compound	space group	case	experiment	functional	remark	result
trigonal Al3ScN4	P3m1	at p = 16 GPa	-	HSE06	-	calculated minimum direct band gap 4.355 eV
monoclinic Bi3SbSe3Te3	Cm	-	-	r2SCAN	-	shortest Se–X distance (X in the first shell) 2.820 Å; largest Se–ligand distance in the first coordination shell 3.197 Å
trigonal SnBaCO	P3m1	-	-	SevenNet-0 (machine-learned potential)	-	ΔH_f -0.60 eV per atom
hexagonal NiIrCo6	P-6m2	-	-	PET-OMat-S (machine-learned potential)	-	C44 84.26 GPa; polycrystalline Poisson's ratio ν (Hill average) 0.270; longitudinal sound speed in the polycrystalline material 5.257 km s⁻¹; polycrystalline transverse sound velocity 2.949 km s⁻¹; Debye temperature Θ_D from the average sound velocity 434.4 K
Mg2AsI	P3m1	-1.5% biaxial strain in the (10-10) plane	-	PBE	-	mean atomic volume 26.7 Å3/atom
NaMgAs	P4/nmm	-2.4% biaxial strain in the (001) plane	-	PBE0@PBE	-	calculated E_gap 2.37 eV
rhombohedral TiMgO3	R-3c	-	-	optB88-vdW	-	m_h* (harmonic average over directions) 0.661 m_0
AlB3N4	Imm2	at 0.5 GPa	-	PBE+D3(BJ)	-	calculated E_gap 2.94 eV
trigonal SnTiSi2O8	P3	at p = 3 GPa	-	r2SCAN	-	calculated E_gap 4.34 eV
MgPb	P63/mmc	on the lattice of PtPb	-	PBEsol	-	average nearest-neighbor distance ⟨d_NN⟩ 2.786 Å; mean bond length between the Mg site and its 8 nearest neighbours 2.811 Å
2H-ZnSe	-	-	ZnSe (phase not stated): electron mass = 0.16 m_e (4.2 K, photoluminescence)	PBE	-	CBM effective mass 0.09 m_0
ZrSiC2	P3m1	P3m1 order with 12% unlike pairs	-	HSE06	doubtful: it includes the strain energy of another functional's geometry	energy relative to the ordered P63mc structure -72.01 meV per atom